Ti3Nb2N5 (R-3m) was studied in SevenNet-0 (machine-learned potential), where its elastic stiffness constant C44 equals 164.5 GPa, its Voigt-Reuss-Hill Poisson ratio ν_VRH equals 0.340, its longitudinal sound velocity vl (polycrystalline) equals 7.797 km s⁻¹, its S-wave velocity of the polycrystalline material equals 3.839 km s⁻¹ and its Debye temperature from elastic wave velocities equals 592.4 K. Within GGA-PBEsol, RuPt (P4/mmm) (+0.8% biaxial strain in the (001) plane) is found to have a min. optical phonon freq. at Γ (imag. as negative) of 163.5 cm⁻¹. Within r²SCAN, rhombohedral perovskite potassium niobium oxide is found to have an elastic stiffness constant C33 of 231.5 GPa, an elastic stiffness constant C44 of 34.03 GPa, a Voigt-Reuss-Hill Poisson ratio ν_VRH of 0.338, a longitudinal sound velocity vl (polycrystalline) of 6.351 km s⁻¹, a S-wave velocity of the polycrystalline material of 3.141 km s⁻¹ and a Debye temperature from elastic wave velocities of 446.3 K. Y3CF5 (P-62m) (6 GPa) was studied in r²SCAN, where its a-axis length equals 6.394 Å, its c-axis length equals 3.400 Å, its D_calc equals 5.155 g/cm3, its average nearest-neighbor distance ⟨dNN⟩ equals 2.272 Å, its shortest bond length from Y to its first coordination sphere equals 2.231 Å and its distance from Y to its farthest first-shell neighbor equals 2.252 Å. LiCrPO4 (I-4) was studied in GGA-PBEsol, where its D_calc equals 3.103 g/cm3, its average nearest-neighbor distance ⟨dNN⟩ equals 1.684 Å, its a-axis length equals 5.120 Å, its c-axis length equals 6.283 Å and its average Cr-site bond length (4 nearest neighbors) equals 2.020 Å. Within GGA-PBE, Fe2Co21B6 (Fm-3m) is found to have a formation energy from the elements of -0.17 eV/atom. Within r²SCAN, MgTl2FeF6 (Cmmm) is found to have a largest atomic spin magnetic moment of 3.720 Bohr magnetons. Co2PtNiSi4 (Pm) (using the Ir2PtNiSi4 cell parameters) was studied in r²SCAN, where its average nearest-neighbor distance ⟨dNN⟩ equals 2.345 Å and its average Co-site bond length (10 nearest neighbors) equals 2.576 Å. NaLiNb2O6 (R3) was studied in SCAN, where its CBM effective mass equals 1.39 m_0. HfWTi2O8 (Imm2) was studied in r²SCAN, where its largest atomic spin magnetic moment equals 1.110 Bohr magnetons. Within GGA-PBEsol, ScAl3O6 (R3) (remark: doubtful) is found to have an orientationally averaged effective hole mass (harmonic average) of 1.023 m_0. Within GGA-PBE, fluorite-type CoSi2 (Fm-3m) (+1.5% shear strain between [001] and [110]) is found to have a min. optical phonon freq. at Γ (imag. as negative) of 320.3 cm⁻¹.